Calculated properties

| crystal | symmetry | functional | mixing energy relative to Ag₂CdGeS₄ and Ag₂CdSnS₄ in the Pmn21 structure [meV per atom] |
|---|---|---|---|
| Ag4Cd2SnGeS8 | Pm | HSE06 | 2.212 |